DFT results

Within r²SCAN+rVV10, the reaction Ge-Ge + CH3OH → Ge-OCH3 + H-Ge of one molecule with one Ge-Ge bond in GeSe (amorphous) (IS with molecule adjacent, typical 2.47 Å Ge–Ge bond with attacked Ge (2 Se, 2 Ge) and leaving Ge (2 Se, 2 Ge, angles to the bond 91°, 102°, 151°)) (remark: a learned potential made the glass) is found to have a net Bader charge of the germanium atom under attack of 0.53 e, a Bader charge on the leaving Ge atom of 0.52 e, a QTAIM charge of the molecule's O atom of -1.22 e and a partial charge (Bader) on the transferred H of 0.61 e.
Within DFT (r2SCAN), an O atom (bonded to 2 In and 2 Zn; to 2 In and 1 Zn without the defect; 3.59 Å from the defect) at interstitial H (charge -1; as H on metal; nearest metals Ga at 1.8 Å, In at 1.9 Å, Zn at 3.0 Å, In at 3.4 Å and In at 3.4 Å) in non-crystalline In–Ga–Zn oxide with [In]:[Ga]:[Zn] = 3:1:1 (remark: such values missed their lab check; a learned potential made the glass; usually not the lowest form at this charge) is found to have a ¹⁷O quadrupolar coupling constant C_Q of 4.33 MHz and an EFG asymmetry parameter η of 0.20.
An N atom (bonded to 1 H at 1.02 Å and 2 Si at 1.70 to 1.73 Å; 0.5 Å from the defect's centre; 0.1 Å into the amorphous Si3N4 from the interface) at an N dangling bond (backed by two Si) with added H (charge +2; 0.1 Å into the amorphous Si3N4 from the interface) in a stack of Si3N4 on Si(001) was studied in PBEsol ΔSCF on HSE06 geometries (remark: atoms' shifts narrowly missed their lab check; one small model of the interface; includes a wider rearrangement of the stack), where its N 1s chemical shift from the average binding energy in the bulk-like region of the amorphous Si3N4 in the absence of the defect equals 0.84 eV, its initial-state (IS) core-level shift ΔEIS of N 1s, with the mean binding energy inside the defect-free amorphous Si3N4 taken as zero equals 0.92 eV and its final-state term in ΔEB(N 1s), taking the interior mean of the defect-free amorphous Si3N4 as zero equals -0.08 eV.
An O atom (bonded to Mo; accepting an H bond from S; one of 2 alike) of intact adsorbed MoO2Cl2 on zinc-blende ZnS(110) with one H2S per top-layer Zn, one third dissociated to SH + H (adsorbed at a surface density of 0.82 × 10¹⁴ per cm²) was studied in r²SCAN on r²SCAN+rVV10 geometries (remark: the surface is metastable, as it has a lower form), where its ground-state partial charge on O from Bader analysis equals -0.86 e and its range (max − min) of O 1s shifts over like atoms in the initial-state approximation equals 0.11 eV.